RPBE//rev-vdW-DF2 gives the reaction SiH3N(CH3)2* → N(CH3)2* + SiH3* on Si-terminated tetragonal MoSi2(112) precovered with 4.0 N(CH3)2 per nm² (slab cell with a surface area of 1.24 nm²) (remark: the surface itself rearranges; DFT didn't follow the whole path) an energy of the transition state relative to the gas-phase reactant of 3.58 eV.
DD-PBE0 on HSE06 geometries predicts that Ca on Ga's site next to Sc on Ga's site in wurtzite GaN [P63mc] (charge +1, spin 1, about Cs symmetry, nucleus: Ga with 4 N at 1.92 to 1.96 Å, 1.96 Å from the atom with the most spin, mean of 2 alike) (remark: the isotropic part lacks core polarization) has an isotropic ⁶⁹Ga hyperfine coupling a of -47.2 MHz and an axial ⁶⁹Ga hyperfine coupling b (A∥ = a + 2b) of 1.10 MHz.
HISS predicts that fluorine on the oxygen site next to an oxygen monovacancy (F_O–V_O) in alpha-aluminum oxide [R-3c, #167] (N↑ − N↓ equivalent to 0 μB at q = -1 and 1 μB at q = -2) (remark: the same atoms are lower as another defect) has a mass-weighted displacement ΔQ between the charge states (-1/-2) of 1.97 amu^½ Å and a largest displacement of an atom between the charge states (-1/-2) of 0.22 Å.
HSE06 ΔSCF on r2SCAN+rVV10 geometries gives a Cl atom (bonded to Mo, and to Ti of the surface; Cl-Mo 2.86 Å, Cl-surface Ti 2.39 Å) of intact adsorbed MoOCl4 on clean anatase-TiO2(101) slab (adsorbed at an areal density of 0.86/nm²) (remark: its lab check passed, but had no case like this; partly dissociated, with a bond stretched by over 18%; at best metastable, as a reacted form is lower) a core-level Cl 2p3/2 binding energy (from the vacuum level of the adsorbate-free surface, calibrated to one measured line) of 203.42 eV.
PBEsol on HSE06 geometries gives aluminum on the silicon site next to aluminum on the silicon site (Al_Si–Al_Si) in zircon-type hafnium orthosilicate (charge -1, spin 1/2, about Cs symmetry, nucleus: Si with 4 O at 1.62 to 1.63 Å, 3.95 Å from the atom with the most spin) (remark: this charge is never the stable one) a net spin on the atom (in its Voronoi cell) of 0.000 electrons.
r2SCAN gives the H impurity in a Σ3 [1-10](112) symmetric tilt boundary of FCC Al (boundary loaded with 1.28 solute atoms per nm²) (remark: this method missed its lab check) a segregation energy from its most stable site in bulk Al (negative if bound) (most stable site) of -0.34 eV.
r2SCAN molecular dynamics gives the recoil ejection of F from the surface of Cl-passivated Si(111) (one Cl per top-layer Si) after substitution of F for Cl at 2.6 nm⁻² (F atom 0.45 Å below the topmost atom, with 1 F-Si bond to the surface, 6.708 eV recoil along the outward surface normal, 1.15 nm² cell, 0 K, single trajectory) a force pulling the F back (at 6.86 fs) of 4.15 eV/Å, a force pulling the F back (at 15.3 fs) of 3.05 eV/Å, a force pulling the F back (at 24.26 fs) of 2.21 eV/Å, a force pulling the F back (at 38.11 fs) of 0.98 eV/Å and a force pulling the F back (at 55.44 fs) of 0.30 eV/Å.
PW6B95-D3(BJ)//ωB97X-D3(BJ) gives the oxidative addition step Rh(acac)(CO) (g) + HF (g) → RhH(acac)F(CO) (g) (acac: acetylacetonate) (remark: the same calculation in ωB97M-V missed its lab check on activation energies) an activation enthalpy at 298 K (from separated reactants, singlet path) of 19.5 kJ/mol.